Calculated properties

- LuUSe₄ in Imm2, No. 44: r2SCAN maximum magnetic moment on an individual atom 2.15 μ_B, magnetization 0.00 T, abs(P(EF)) 0.0 %, energetic preference for ferromagnetism over the lowest-lying alternative ordering -10 meV per magnetic atom
- Ni₄CuAl₃ in Im-3m, No. 229: PBE B0 163 GPa
- ReB2-type MnB2 in P63/mmc, no spin: PBE E_f -0.36 eV per atom; vs lab value: MnB2 (P6/mmm): formation enthalpy = -94.2 kJ/mol, or -0.325 eV/atom (298 K)
- CoRuSbO₆ in P4₂nm, No. 102: r²SCAN+U E_f -1.41 eV per atom